DFT results

Crystal	Symmetry	Method	Density of states N(E) averaged over approximately EF ± 0.4 eV [states/eV per atom]
orthorhombic BaAgS2	Cmcm	GGA-PBEsol	0.368